Computed values

cleavage of the Hf–O bond by aqueous HF2⁻ in the Hf(OH)3-OHf(OH)3 cluster model of HfO2, 3 additional explicit waters, etchant concentration 1 mol/L, via initial coordination of the entering group to the metal by ωB97M-V/SMD//B3LYP-D4 (remark: this method missed its lab check; the metal has fewer neighbors than in many solids, so may react far more easily than its film; the metal may hold too few waters; ωB97M-V's barriers on metals are below measured ones; forms with a further bridge, which can be much lower, were left out) => maximum Gibbs energy rise from the reactants or any minimum to a later transition state at 25 °C 48.3 kJ mol⁻¹, log₁₀(k_TST/s⁻¹) per bond (25 °C, [etchant] = 1 M) 4.3
acetic acid-assisted cleavage of the Si-Si bond in the Si model cluster Si(SiH3)(OH)2-SiH3 by HF in water, reactants plus 3 explicit H2O, preformed etchant complex conc. 1 M, associative mechanism by LC-ωPBE-D3(BJ)/SMD//B3LYP-D4 (remark: this method missed its lab check) => maximum Gibbs energy rise from the reactants or any minimum to a later transition state at 25 °C 82.0 kJ mol⁻¹, log10 of the per-bond transition state theory rate in s⁻¹ at 25 °C with 1 M preformed etchant complex -1.6
neutral Ge–O bond hydrolysis in GeCl(OH)2–OGeH3 (GeO2 cluster model) in water, neat H₂O, associative path, 3 added explicit H₂O by ωB97M-V/SMD//B3LYP-D4 (remark: this method missed its lab check) => maximum Gibbs energy rise from the reactants or any minimum to a later transition state at 25 °C 28.2 kJ mol⁻¹, log10 of the per-bond transition state theory rate in s⁻¹ at 25 °C in pure H2O 7.8
the aqueous cleavage of the Si-Sn bond of SiH3-SnH3 (a cluster model of SiGeSn) by F⁻, 3 further explicit waters, etchant at 1 mol/L, associative path by LC-ωPBE-D3(BJ)/SMD//B3LYP-D4 (remark: this method missed its lab check) => maximum Gibbs energy rise from the reactants or any minimum to a later transition state at 25 °C 76.6 kJ mol⁻¹, log₁₀(k_TST/s⁻¹) per bond (25 °C, [etchant] = 1 M) -0.6
the aqueous cleavage of the Si-O bond of Si(OH)3-OAl(OH)2(H2O) (a cluster model of a silicate of Al) by F⁻, 3 further explicit waters, etchant at 1 mol/L, associative path by r2SCAN-D4/SMD//B3LYP-D4 (remark: this method missed its lab check; the metal has fewer neighbors than in many solids, so may react far more easily than its film; the metal may hold too few waters; forms with a further bridge, which can be much lower, were left out) => maximum Gibbs energy rise from the reactants or any minimum to a later transition state at 25 °C 69.4 kJ mol⁻¹, log₁₀(k_TST/s⁻¹) per bond (25 °C, [etchant] = 1 M) 0.6
SiF3–CH3 + HF2⁻(aq) (Si–C cleavage, low-k SiCOH cluster model), 1 further explicit water, etchant at 1 mol/L, an alternative to the lowest path found, associative path by ωB97M-V/SMD//B3LYP-D4 (remark: this method missed its lab check; with so few waters the separated reactants lie too high, so the etchant seems too reactive) => maximum Gibbs energy rise from the reactants or any minimum to a later transition state at 25 °C 124.4 kJ mol⁻¹
aqueous reaction Si(CH3)2(OH)-OSi(OH)3 + H2O (Si–O cleavage, low-k organosilicate cluster model), 3 further explicit waters, in pure water, a second alternative to the lowest path found, associative path by PBE0-D3(BJ)/SMD//B3LYP-D4 (remark: this method missed its lab check) => maximum Gibbs energy rise from the reactants or any minimum to a later transition state at 25 °C 140.1 kJ mol⁻¹
the aqueous cleavage of the Si-Si bond of SiH(OH)-SiH2 in the ring SiH(OH)(SiH2)4 (a cluster model of amorphous silicon) by water, 3 further explicit waters, in pure water, direct path with no adduct by r2SCAN-D4/SMD//B3LYP-D4 (remark: this method missed its lab check) => maximum Gibbs energy rise from the reactants or any minimum to a later transition state at 25 °C 83.2 kJ mol⁻¹, log10 of the per-bond transition state theory rate in s⁻¹ at 25 °C in pure H2O -1.8
the aqueous cleavage of the Nb-O bond of NbO(OH)2-ONbO(OH)2 (a cluster model of Nb2O5) by F⁻, 3 further explicit waters, etchant at 1 mol/L, a path on which the metal first binds the new group by LC-ωPBE-D3(BJ)/SMD//B3LYP-D4 (remark: this method missed its lab check; the metal has fewer neighbors than in many solids, so may react far more easily than its film; the metal may hold too few waters; ωB97M-V's barriers on metals are below measured ones; forms with a further bridge, which can be much lower, were left out) => maximum Gibbs energy rise from the reactants or any minimum to a later transition state at 25 °C 50.9 kJ mol⁻¹, log₁₀(k_TST/s⁻¹) per bond (25 °C, [etchant] = 1 M) 3.9
the aqueous oxidation of the Si-Si bond of SiH(GeH3)(SiH3)-SiH3 (a cluster model of SiGe) by peracetic acid, 3 further explicit waters, etchant at 1 mol/L, one-step oxidation by PBE0-D3(BJ)/SMD//B3LYP-D4 (remark: this method missed its lab check) => maximum Gibbs energy rise from the reactants or any minimum to a later transition state at 25 °C 100.7 kJ mol⁻¹, log₁₀(k_TST/s⁻¹) per bond (25 °C, [etchant] = 1 M) -4.8
silicon nitride wet-etch step in which aqueous H3O⁺ breaks the Si-N bond of the model cluster Si(NH2)2(OH)-NH2 by acid hydrolysis, microsolvated by 3 extra waters, 1 mol/L etchant, associative route, not the most favorable path found by PBE0-D3(BJ)/SMD//B3LYP-D4 (remark: this method missed its lab check; a structure keeps a stray imaginary mode; ωB97M-V's Si-N barriers are far below those from measured etch rates) => maximum Gibbs energy rise from the reactants or any minimum to a later transition state at 25 °C 33.8 kJ mol⁻¹
B-O bond-breaking step in the etching of borosilicate glass by aqueous H3PO4 + H3O⁺ (cluster model B(OH)2-OSi(OH)3), reactants plus 3 explicit H2O, preformed etchant complex conc. 1 M, associative mechanism by r2SCAN-D4/SMD//B3LYP-D4 (remark: this method missed its lab check) => maximum Gibbs energy rise from the reactants or any minimum to a later transition state at 25 °C 47.8 kJ mol⁻¹, log10 of the per-bond transition state theory rate in s⁻¹ at 25 °C with 1 M preformed etchant complex 4.4
the aqueous cleavage of the Ge-O bond of Ge(OH)3-OSiH3 (a cluster model of SiGe's oxide) by acid hydrolysis with H3O⁺, 3 further explicit waters, etchant at 1 mol/L, an alternative to the lowest path found, associative path by DLPNO-CCSD(T)/CBS//B3LYP-D4 plus ωB97M-V/SMD solvation (remark: this method missed its lab check; probably too high, as the hydronium must stay beside the bond) => maximum Gibbs energy rise from the reactants or any minimum to a later transition state at 25 °C 75.8 kJ mol⁻¹
the aqueous cleavage of the Si-N bond of Si(CH3)3-NHSiH3 (a cluster model of SiCN) by HF, 3 further explicit waters, etchant at 1 mol/L, associative path by ωB97M-V/SMD//B3LYP-D4 (remark: this method missed its lab check; ωB97M-V's Si-N barriers are far below those from measured etch rates) => maximum Gibbs energy rise from the reactants or any minimum to a later transition state at 25 °C 41.7 kJ mol⁻¹, log₁₀(k_TST/s⁻¹) per bond (25 °C, [etchant] = 1 M) 5.5, common logarithm of the per-bond second-order rate constant k_2 in L mol⁻¹ s⁻¹ (Eyring theory, 25 °C, infinite dilution) 5.5
cleavage of the Sn–O bond by aqueous OH⁻ in the Sn(OH)3-OSn(OH)3 cluster model of SnO2, microsolvated by 6 additional H2O, c(etchant) = 1 mol/L, bond hydrolysis by ωB97M-V/SMD//B3LYP-D4 (remark: this method missed its lab check; rough, as its top isn't a saddle; the metal has fewer neighbors than in many solids, so may react far more easily than its film; the metal may hold too few waters; ωB97M-V's barriers on metals are below measured ones; forms with a further bridge, which can be much lower, were left out) => maximum Gibbs energy rise from the reactants or any minimum to a later transition state at 25 °C 36.8 kJ mol⁻¹, log₁₀(k_TST/s⁻¹) per bond (25 °C, [etchant] = 1 M) 6.3
Si–Si bond breaking by HF attack on SiH(SiH3)2-SiH3 in water (cluster model for Si), 3 extra explicit H2O, [etchant] = 1 M, direct route, no adduct by r2SCAN-D4/SMD//B3LYP-D4 (remark: this method missed its lab check) => maximum Gibbs energy rise from the reactants or any minimum to a later transition state at 25 °C 120.8 kJ mol⁻¹, log₁₀(k_TST/s⁻¹) per bond (25 °C, [etchant] = 1 M) -8.4
aqueous etch step in which H2O, aided by the F⁻ ion, breaks the Ge-Si bond of the SiGe model cluster Ge(SiH3)(OH)2-SiH3, extra explicit waters: 3, etchant: 1 M, mechanism: associative by ωB97M-V/SMD//B3LYP-D4 (remark: this method missed its lab check; ωB97M-V's barriers for Ge and SiGe are far above those from measured etch rates) => maximum Gibbs energy rise from the reactants or any minimum to a later transition state at 25 °C 133.2 kJ mol⁻¹, log₁₀(k_TST/s⁻¹) per bond (25 °C, [etchant] = 1 M) -10.5, common logarithm of the per-bond second-order rate constant k_2 in L mol⁻¹ s⁻¹ (Eyring theory, 25 °C, infinite dilution) -10.5
rupture of the Si–O linkage of Si(OSiH3)3-OH (a molecular model of SiO2) on attack by HF together with HCl in water, associative route in 1 M pre-associated etchant with 3 extra explicit solvent waters, an alternative to the lowest-lying route located by LC-ωPBE-D3(BJ)/SMD//B3LYP-D4 (remark: this method missed its lab check) => maximum Gibbs energy rise from the reactants or any minimum to a later transition state at 25 °C 71.0 kJ mol⁻¹
aqueous cleavage of the Si-O bond of Si(CH3)3-OSi(OH)3 (a cluster model of a silylated oxide or low-k film) by water (helped by NH3), 3 extra explicit H2O, [etchant] = 1 M, direct route, no adduct by ωB97M-V/SMD//B3LYP-D4 (remark: this method missed its lab check) => maximum Gibbs energy rise from the reactants or any minimum to a later transition state at 25 °C 89.9 kJ mol⁻¹, log₁₀(k_TST/s⁻¹) per bond (25 °C, [etchant] = 1 M) -3.0, common logarithm of the per-bond second-order rate constant k_2 in L mol⁻¹ s⁻¹ (Eyring theory, 25 °C, infinite dilution) -3.0
neutral aqueous hydrolysis of the Si-O bond in the HSQ model cluster SiH3-OSiH3, neat H₂O, associative path, 3 added explicit H₂O by r2SCAN-D4/SMD//B3LYP-D4 (remark: this method missed its lab check) => maximum Gibbs energy rise from the reactants or any minimum to a later transition state at 25 °C 73.2 kJ mol⁻¹, log10 of the per-bond transition state theory rate in s⁻¹ at 25 °C in pure H2O 0.0
HF2⁻-induced rupture of the Si–H bond of Si(OH)3-H in aqueous media, extra explicit waters: 3, etchant: 1 M, mechanism: associative by ωB97M-V/C-PCM//B3LYP-D4 (remark: this method missed its lab check) => maximum Gibbs energy rise from the reactants or any minimum to a later transition state at 25 °C 57.6 kJ mol⁻¹, log₁₀(k_TST/s⁻¹) per bond (25 °C, [etchant] = 1 M) 2.7
aqueous cleavage of the Si-N bond of Si(NHSiH3)3-NH2 (a cluster model of silicon nitride) by water (helped by acetic acid), microsolvated by 3 extra waters, 1 mol/L etchant, associative route, not the most favorable path found by LC-ωPBE-D3(BJ)/SMD//B3LYP-D4 (remark: this method missed its lab check; ωB97M-V's Si-N barriers are far below those from measured etch rates) => maximum Gibbs energy rise from the reactants or any minimum to a later transition state at 25 °C 40.6 kJ mol⁻¹
Ge–H bond-breaking reaction between the OH⁻ anion and the Ge model cluster GeH(GeH3)(OH)-H with water as solvent, extra explicit waters: 3, etchant: 1 M, mechanism: associative by ωB97M-V/C-PCM//B3LYP-D4 (remark: this method missed its lab check; ωB97M-V's barriers for Ge and SiGe are far above those from measured etch rates) => maximum Gibbs energy rise from the reactants or any minimum to a later transition state at 25 °C 100.4 kJ mol⁻¹, log₁₀(k_TST/s⁻¹) per bond (25 °C, [etchant] = 1 M) -4.8
aqueous Si-Si bond oxidation reaction Si(OH)3-SiH3 + H2O2 (cluster model of silicon), no further explicit waters, etchant at 1 mol/L, an alternative to the lowest path found, one-step oxidation by LC-ωPBE-D3(BJ)/SMD//B3LYP-D4 (remark: this method missed its lab check; a closed shell was kept, though an open one is lower) => maximum Gibbs energy rise from the reactants or any minimum to a later transition state at 25 °C 186.5 kJ mol⁻¹
Si-N hydrolysis in SiF3-NHSiH3 (SiN cluster model, aqueous, F⁻-assisted), extra explicit waters: 3, etchant: 1 M, mechanism: associative by r2SCAN-D4/SMD//B3LYP-D4 (remark: this method missed its lab check; another path, with a much lower barrier, may be taken instead; ωB97M-V's Si-N barriers are far below those from measured etch rates) => maximum Gibbs energy rise from the reactants or any minimum to a later transition state at 25 °C 65.9 kJ mol⁻¹, log₁₀(k_TST/s⁻¹) per bond (25 °C, [etchant] = 1 M) 1.3
Si-H bond oxidation by H2O2 in aqueous solution (Si cluster model SiH(SiH3)2-H), 3 additional explicit water molecules, 1 M etchant, single-step oxidation, alternative to the lowest pathway found by LC-ωPBE-D3(BJ)/SMD//B3LYP-D4 (remark: this method missed its lab check; a closed shell was kept, though an open one is lower) => maximum Gibbs energy rise from the reactants or any minimum to a later transition state at 25 °C 207.7 kJ mol⁻¹
Si–Ge bond cleavage in Si(GeH3)(OH)2-GeH3 (a cluster model of SiGe) by F⁻ in aqueous solution, extra explicit waters: 3, etchant: 1 M, mechanism: associative by DLPNO-CCSD(T)/CBS//B3LYP-D4 plus ωB97M-V/SMD solvation (remark: this method missed its lab check; ωB97M-V's barriers for Ge and SiGe are far above those from measured etch rates) => maximum Gibbs energy rise from the reactants or any minimum to a later transition state at 25 °C 49.8 kJ mol⁻¹, log₁₀(k_TST/s⁻¹) per bond (25 °C, [etchant] = 1 M) 4.1
aqueous-phase reaction of OH⁻ with the hydrogen-terminated Si9 cluster of Si(100) that cleaves the SiF-Si bond under the surface dimer, extra explicit waters: 3, etchant: 1 M, mechanism: associative by ωB97M-V/C-PCM//B3LYP-D4 (remark: this method missed its lab check) => maximum Gibbs energy rise from the reactants or any minimum to a later transition state at 25 °C 41.8 kJ mol⁻¹, log₁₀(k_TST/s⁻¹) per bond (25 °C, [etchant] = 1 M) 5.5
reaction of the GaN model cluster Ga(OH)2(H2O)-NHGa(OH)2(H2O) with two molecules of HF in water that breaks the Ga–N bond, 3 additional explicit water molecules, 1 M preassociated etchant, incoming ligand binds to the metal first by r2SCAN-D4/SMD//B3LYP-D4 (remark: this method missed its lab check; rough, as its top isn't a saddle; the metal has fewer neighbors than in many solids, so may react far more easily than its film; the metal may hold too few waters; ωB97M-V's barriers on metals are below measured ones; forms with a further bridge, which can be much lower, were left out) => maximum Gibbs energy rise from the reactants or any minimum to a later transition state at 25 °C 68.3 kJ mol⁻¹, log10 of the per-bond transition state theory rate in s⁻¹ at 25 °C with 1 M preformed etchant complex 0.8
the aqueous cleavage of the Ge-Si bond of GeH3-SiH3 (a cluster model of SiGe) by water, 3 further explicit waters, in pure water, direct path with no adduct by DLPNO-CCSD(T)/CBS//B3LYP-D4 plus ωB97M-V/SMD solvation (remark: this method missed its lab check; ωB97M-V's barriers for Ge and SiGe are far above those from measured etch rates) => maximum Gibbs energy rise from the reactants or any minimum to a later transition state at 25 °C 213.7 kJ mol⁻¹, log10 of the per-bond transition state theory rate in s⁻¹ at 25 °C in pure H2O -24.6
Ge–Ge bond-breaking reaction between water and Ge(GeH3)(OH)2-GeH3 (a cluster representing germanium) under aqueous conditions with HF as the assisting species, with 3 extra explicit water molecules and 1 M etchant, via a direct route with no adduct, other than the lowest route identified by PBE0-D3(BJ)/SMD//B3LYP-D4 (remark: this method missed its lab check; ωB97M-V's barriers for Ge and SiGe are far above those from measured etch rates) => maximum Gibbs energy rise from the reactants or any minimum to a later transition state at 25 °C 144.5 kJ mol⁻¹
wet-chemical oxidation of silicon by an aqueous HF/H2O2 mixture as modeled at the Si-Si bond of the Si(SiH3)(OH)2-SiH3 cluster, 3 further explicit waters, etchant at 1 mol/L, its parts already together, an alternative to the lowest path found, multistep oxidation by PBE0-D3(BJ)/SMD//B3LYP-D4 (remark: this method missed its lab check) => maximum Gibbs energy rise from the reactants or any minimum to a later transition state at 25 °C 74.5 kJ mol⁻¹